{"compound": "monoclinic RhTa2Si2", "space_group": "No. 12", "method": "r2SCAN", "ε″ (interband, 0.5 eV)": 55, "ε″ (interband, 0.75 eV)": 41, "ε″ (interband, 1 eV)": 36, "ε″ (interband, 1.25 eV)": 34, "ε″ (interband, 1.5 eV)": 26, "ε″ (interband, 2 eV)": 22}
{"compound": "tetragonal RhCo2Ti3", "space_group": "No. 123", "method": "r2SCAN", "ε″ (interband, 3 eV)": 25, "ε″ (interband, 5 eV)": 11}
{"compound": "ScAuGe", "space_group": "P63mc", "method": "r2SCAN", "ε″ (interband, 0.5 eV)": 13, "ε″ (interband, 0.75 eV)": 19, "ε″ (interband, 1 eV)": 17, "ε″ (interband, 1.25 eV)": 18, "ε″ (interband, 1.5 eV)": 21, "ε″ (interband, 2 eV)": 24}
{"compound": "rhombohedral Sn3Y8Te4Se", "space_group": "No. 166", "method": "r2SCAN+rVV10", "ε″ (interband, 0.5 eV)": 4.8, "ε″ (interband, 0.75 eV)": 4.6, "ε″ (interband, 1 eV)": 6.8, "ε″ (interband, 1.25 eV)": 8.8, "ε″ (interband, 1.5 eV)": 9.9, "ε″ (interband, 2 eV)": 9.5}
{"compound": "Fe7Ir", "space_group": "P4/mmm", "method": "r2SCAN", "ε″ (interband, 0.5 eV)": 57, "ε″ (interband, 0.75 eV)": 41, "ε″ (interband, 1 eV)": 34, "ε″ (interband, 1.25 eV)": 31, "ε″ (interband, 1.5 eV)": 27, "ε″ (interband, 2 eV)": 21}
{"compound": "orthorhombic Cd2Ba5Sb5F", "space_group": "No. 63", "method": "r2SCAN+rVV10", "ε″ (interband, 3 eV)": 16, "ε″ (interband, 5 eV)": 6.0}
{"compound": "ScPd8", "space_group": "I4/mmm", "method": "r2SCAN", "ε″ (interband, 3 eV)": 15, "ε″ (interband, 5 eV)": 5.5}
{"compound": "monoclinic Al2Pd8Si", "space_group": "No. 12", "method": "r2SCAN", "ε″ (interband, 3 eV)": 11, "ε″ (interband, 5 eV)": 5.9}
{"compound": "tetragonal Ga3NiSr2Ge4", "space_group": "No. 115", "method": "r2SCAN", "ε″ (interband, 3 eV)": 17, "ε″ (interband, 5 eV)": 7.8}
{"compound": "trigonal In3Rh2Ni", "space_group": "No. 164", "method": "r2SCAN", "ε″ (interband, 3 eV)": 8.8, "ε″ (interband, 5 eV)": 9.1}
{"compound": "monoclinic Pd8B2Sb", "space_group": "No. 12", "method": "r2SCAN", "ε″ (interband, 0.5 eV)": 85, "ε″ (interband, 0.75 eV)": 56, "ε″ (interband, 1 eV)": 42, "ε″ (interband, 1.25 eV)": 29, "ε″ (interband, 1.5 eV)": 24, "ε″ (interband, 2 eV)": 16}
{"compound": "cubic GaBi (gallium bismuthide)", "space_group": "No. 225", "method": "r2SCAN+rVV10", "ε″ (interband, 0.5 eV)": 65, "ε″ (interband, 0.75 eV)": 11, "ε″ (interband, 1 eV)": 37, "ε″ (interband, 1.25 eV)": 85, "ε″ (interband, 1.5 eV)": 34, "ε″ (interband, 2 eV)": 14}
{"compound": "Mg8RuGa2", "space_group": "C2/m", "method": "r2SCAN", "ε″ (interband, 0.5 eV)": 70, "ε″ (interband, 0.75 eV)": 40, "ε″ (interband, 1 eV)": 33, "ε″ (interband, 1.25 eV)": 28, "ε″ (interband, 1.5 eV)": 32, "ε″ (interband, 2 eV)": 26}
{"compound": "LaPt2Ge3", "space_group": "I4/mmm", "method": "r2SCAN", "ε″ (interband, 3 eV)": 12, "ε″ (interband, 5 eV)": 9.0}
{"compound": "monoclinic Bi2SnMg8", "space_group": "No. 12", "method": "r2SCAN", "ε″ (interband, 0.5 eV)": 95, "ε″ (interband, 0.75 eV)": 55, "ε″ (interband, 1 eV)": 42, "ε″ (interband, 1.25 eV)": 37, "ε″ (interband, 1.5 eV)": 33, "ε″ (interband, 2 eV)": 29}
{"compound": "monoclinic Sn2Mg2Sr", "space_group": "No. 11", "method": "r2SCAN", "ε″ (interband, 0.5 eV)": 12, "ε″ (interband, 0.75 eV)": 25, "ε″ (interband, 1 eV)": 17, "ε″ (interband, 1.25 eV)": 17, "ε″ (interband, 1.5 eV)": 15, "ε″ (interband, 2 eV)": 19}
{"compound": "Y2RuRhGa", "space_group": "Imm2", "method": "r2SCAN", "ε″ (interband, 3 eV)": 18, "ε″ (interband, 5 eV)": 6.7}
{"compound": "tetragonal Sn2In2Au7Ag", "space_group": "No. 139", "method": "r2SCAN", "ε″ (interband, 3 eV)": 5.8, "ε″ (interband, 5 eV)": 3.8}
{"compound": "cubic IrLaSi", "space_group": "No. 198", "method": "r2SCAN", "ε″ (interband, 3 eV)": 12, "ε″ (interband, 5 eV)": 8.1}
{"compound": "tetragonal Ga4Pt3TiY2", "space_group": "No. 115", "method": "r2SCAN", "ε″ (interband, 0.5 eV)": 54, "ε″ (interband, 0.75 eV)": 37, "ε″ (interband, 1 eV)": 36, "ε″ (interband, 1.25 eV)": 37, "ε″ (interband, 1.5 eV)": 22, "ε″ (interband, 2 eV)": 17}
{"compound": "orthorhombic Ni5ZrSi2", "space_group": "No. 71", "method": "r2SCAN", "ε″ (interband, 3 eV)": 11, "ε″ (interband, 5 eV)": 8.5}
{"compound": "orthorhombic Ga7Pd2Sc3", "space_group": "No. 65", "method": "r2SCAN", "ε″ (interband, 3 eV)": 12, "ε″ (interband, 5 eV)": 9.4}
{"compound": "orthorhombic GaAg3", "space_group": "No. 59", "method": "r2SCAN", "ε″ (interband, 3 eV)": 8.0, "ε″ (interband, 5 eV)": 4.2}
{"compound": "tetragonal Bi2La2Ba2P", "space_group": "No. 139", "method": "r2SCAN+rVV10", "ε″ (interband, 3 eV)": 9.6, "ε″ (interband, 5 eV)": 5.8}
{"compound": "orthorhombic CuPdCaSr", "space_group": "No. 38", "method": "r2SCAN", "ε″ (interband, 3 eV)": 6.7, "ε″ (interband, 5 eV)": 3.5}
{"compound": "tetragonal Pd4Sr2Ge3Sb", "space_group": "No. 115", "method": "r2SCAN", "ε″ (interband, 0.5 eV)": 48, "ε″ (interband, 0.75 eV)": 38, "ε″ (interband, 1 eV)": 40, "ε″ (interband, 1.25 eV)": 31, "ε″ (interband, 1.5 eV)": 18, "ε″ (interband, 2 eV)": 11}
{"compound": "tetragonal CrW4V3", "space_group": "No. 123", "method": "r2SCAN", "ε″ (interband, 0.5 eV)": 45, "ε″ (interband, 0.75 eV)": 33, "ε″ (interband, 1 eV)": 34, "ε″ (interband, 1.25 eV)": 34, "ε″ (interband, 1.5 eV)": 29, "ε″ (interband, 2 eV)": 26}
{"compound": "RuPtAg", "space_group": "P4/nmm", "method": "r2SCAN", "ε″ (interband, 3 eV)": 16, "ε″ (interband, 5 eV)": 4.4}
{"compound": "orthorhombic In3Nb12Ta", "space_group": "No. 47", "method": "r2SCAN", "ε″ (interband, 0.5 eV)": 131, "ε″ (interband, 0.75 eV)": 75, "ε″ (interband, 1 eV)": 51, "ε″ (interband, 1.25 eV)": 42, "ε″ (interband, 1.5 eV)": 35, "ε″ (interband, 2 eV)": 25}
{"compound": "hexagonal SnAgCa", "space_group": "No. 187", "method": "r2SCAN", "ε″ (interband, 3 eV)": 8.5, "ε″ (interband, 5 eV)": 5.9}
{"compound": "monoclinic BaK2Rb3Br6", "space_group": "No. 12", "method": "r2SCAN+rVV10", "ε″ (interband, 3 eV)": 0.11, "ε″ (interband, 5 eV)": 0.03}
{"compound": "rhombohedral AlGaZn2La4", "space_group": "No. 166", "method": "r2SCAN", "ε″ (interband, 0.5 eV)": 63, "ε″ (interband, 0.75 eV)": 36, "ε″ (interband, 1 eV)": 36, "ε″ (interband, 1.25 eV)": 39, "ε″ (interband, 1.5 eV)": 34, "ε″ (interband, 2 eV)": 24}